Calculated properties

Task: estimate the LDA result for the (100) face of magnesium zinc selenide MgZnSe2 (Pmn21, no. 31) (6.1 Å slab).
Answer: calculated bandgap energy 2.2 eV